First-principles data

At the HSE06 level, MgLiCuSnS4 (I-4) (+2% biaxial strain in the (001) plane) shows a strain normal to the (001) plane of -2.594 %. According to r²SCAN, TiGeO$_4$ (I-4m2, #119) (+2% biaxial strain in the (001) plane) has a strain normal to the (001) plane of -2.157 %. According to r²SCAN, Be2SnSiP4 (I-4) (+3% biaxial strain in the (001) plane) has a strain normal to the (001) plane of -2.303 %. According to r²SCAN, InGa$_2$P$_3$ (I-4m2, #119) (-3% biaxial strain in the (001) plane) has a strain normal to the (001) plane of 2.673 %. At the r²SCAN level, CaAl$_2$Te$_4$ (P4/nbm, #125) (+0.5% biaxial strain in the (001) plane) shows a strain normal to the (001) plane of -0.182 %. According to r²SCAN, tetragonal HfO$_2$ (-1.2% biaxial strain in the (001) plane) has a strain normal to the (001) plane of 0.559 %. According to r²SCAN, Mg2Sc2Ni (I4/mmm) (+2% biaxial strain in the (001) plane) has a strain normal to the (001) plane of -2.011 %. At the HSE06 level, MgCd$_2$HgSe$_4$ (I-42m, #121) (+1.2% biaxial strain in the (001) plane) shows a strain normal to the (001) plane of -1.671 %. At the r²SCAN level, In$_2$Te$_5$ (I4/m, #87) (-3% biaxial strain in the (001) plane) shows a strain normal to the (001) plane of 0.923 %. According to r²SCAN, VRhZn (P4/nmm) (-2% biaxial strain in the (001) plane) has a strain normal to the (001) plane of 2.812 %. According to r²SCAN, LaRu2GeP (I4mm) (+1% biaxial strain in the (001) plane) has a strain normal to the (001) plane of -1.050 %. At the r²SCAN level, D022 TaAl3 (I4/mmm) (-1% biaxial strain in the (001) plane) shows a strain normal to the (001) plane of 0.390 %. At the r²SCAN level, MgHg$_4$STe$_4$ (I-4m2, #119) (+1.5% biaxial strain in the (001) plane) shows a strain normal to the (001) plane of -2.209 %. According to r²SCAN, GaAl$_2$P$_3$ (I-4m2, #119) (-1% biaxial strain in the (001) plane) has a strain normal to the (001) plane of 0.939 %. According to r²SCAN, Nb8Ag (I4/mmm) (-0.5% biaxial strain in the (001) plane) has a strain normal to the (001) plane of 0.536 %. At the r²SCAN level, kesterite-type Cu$_2$ZnSnS$_4$ (-1.2% biaxial strain in the (001) plane) shows a strain normal to the (001) plane of 1.475 %. At the r²SCAN level, Al2CO (P-4m2) (+1.5% biaxial strain in the (001) plane) shows a strain normal to the (001) plane of -2.146 %. At the r²SCAN level, MgZr$_3$ (I4/mmm, #139) (-0.75% biaxial strain in the (001) plane) shows a strain normal to the (001) plane of 0.626 %. At the r²SCAN level, In$_3$BN$_2$P$_2$ (P-4m2, #115) (-0.75% biaxial strain in the (001) plane) shows a strain normal to the (001) plane of 0.721 %. According to r²SCAN, PdAuZn (I4mm, #107) (+0.75% biaxial strain in the (001) plane) has a strain normal to the (001) plane of -1.533 %. At the HSE06 level, Be$_2$SnGeP$_4$ (I-4, #82) (-1% biaxial strain in the (001) plane) shows a strain normal to the (001) plane of 0.721 %. According to HSE06, Ag$_2$Cu$_2$TiTe$_4$ (I-42m, #121) (-0.75% biaxial strain in the (001) plane) has a strain normal to the (001) plane of 0.747 %. According to r²SCAN, K$_2$SrSnS$_4$ (I-42m, #121) (-4.5% biaxial strain in the (001) plane) has a strain normal to the (001) plane of 1.429 %. At the HSE06 level, SiGe$_3$O$_8$ (P-4, #81) (+1.2% biaxial strain in the (001) plane) shows a strain normal to the (001) plane of -0.886 %. At the GGA-PBEsol level, ThCr2Si2-type GdIr$_2$Si$_2$ (-2% biaxial strain in the (001) plane) shows a strain normal to the (001) plane of 1.408 %. At the r²SCAN level, Sc$_3$Zr$_2$TiCo$_6$ (Cmmm, #65) (+1.2% biaxial strain in the (001) plane) (remark: doubtful: two programs disagree under PBEsol) shows a strain normal to the (001) plane of -0.652 %. According to r²SCAN, ZrIn$_3$ (I4/mmm, #139) (+2.4% biaxial strain in the (001) plane) has a strain normal to the (001) plane of -1.498 %. According to r²SCAN, scheelite-type BaWO4 (I41/a) (-2% biaxial strain in the (001) plane) has a strain normal to the (001) plane of 2.151 %. At the r²SCAN level, Na$_3$H$_2$At (I4/mmm, #139) (-2% biaxial strain in the (001) plane) shows a strain normal to the (001) plane of 0.700 %. At the r²SCAN level, LiLa$_2$AuO$_2$Te$_2$ (P-4m2, #115) (+1.5% biaxial strain in the (001) plane) shows a strain normal to the (001) plane of -1.732 %. According to r²SCAN, CuInSiS$_4$ (I-4, #82) (-1% biaxial strain in the (001) plane) has a strain normal to the (001) plane of 1.208 %. According to r²SCAN, PoGa$_2$S$_4$ (I4/m, #87) (+3.6% biaxial strain in the (001) plane) has a strain normal to the (001) plane of -0.580 %.